{"compound": "RuSbAs", "space_group": "P21/c", "system": "(010) surface, 16.1 Å film", "method": "r²SCAN", "electron affinity [eV]": 4.8}
{"compound": "Ba8Sr6Ir", "space_group": "R-3", "system": "K substituting for Ba (12-fold site), 1 in 16", "method": "optB88-vdW", "remark": "doubtful: it includes the strain energy of another functional's geometry", "substitution energy [eV]": 0.0}
{"compound": "GdO2", "space_group": "#12", "system": "S-for-O substitution (4-fold site), site fraction 1/16", "method": "PBEsol", "net spin moment of the cell [μB]": 56, "largest spin moment on one atom [μB]": 6.869}
{"compound": "Sc2AlNbO7", "space_group": "Cm", "method": "LDA", "calculated smallest direct gap [eV]": 4.287}
{"compound": "Ti3IrRhIn3", "space_group": "P-6", "system": "neutral Ti vacancy, 24-atom cell", "method": "HSE12s", "density of states within about 0.4 eV of the Fermi level [states/eV per atom]": 0.445}
{"compound": "Zr6VGa2", "system": "(10-10) slab, ~13 Å thick, indexed on the ordered crystal's axes", "method": "optPBE-vdW", "work function [eV]": 3.8}
{"compound": "In2Al3O8", "space_group": "#12", "method": "MACE-MPA-0 (machine-learned potential)", "shear modulus (Hill average) [GPa]": 54.49, "Young's modulus (Hill average) [GPa]": 147.0, "highest zone-centre vibration of the computed cell [cm⁻¹]": 652.4, "Poisson's ratio (Hill average)": 0.348, "longitudinal speed of sound in a polycrystal [km/s]": 6.750, "transverse speed of sound in a polycrystal [km/s]": 3.256}
{"compound": "wurtzite gallium nitride", "system": "Hf-for-Ga substitution, site fraction 1/18", "method": "r²SCAN", "remark": "doubtful", "extinction coefficient at 193 nm": 1.318}
{"compound": "CoNi2Al4", "space_group": "#166", "system": "Cu-for-Ni substitution, site fraction 1/8", "method": "HSE06", "substitution energy [eV]": 1.2}
{"compound": "Mg2HgZnS4(100) surface", "space_group": "#121", "system": "5.7 Å thin film", "method": "HISS+SOC", "remark": "doubtful: it includes the strain energy of another functional's geometry", "surface energy [J/m²]": 1.0}
{"compound": "Cs4HBr3", "space_group": "Cmmm", "method": "HSE06", "energy of formation [eV per atom]": -1.5}
{"compound": "CdZnGeO4", "space_group": "#8", "system": "neutral F at an interstitial site, vs. pure elements, 28 atoms/cell", "method": "SevenNet-l3i5 (machine-learned potential)", "defect formation energy [eV]": -0.8}